Computed values

ordered Hg0.8Zn0.2Se [R3m], +1% (0001) biaxial strain, out-of-plane dimension fixed by BLYP -> computed band gap 0.00 eV
Zr3V3C4 [P3m1] by PBEsol -> computed band gap 0.00 eV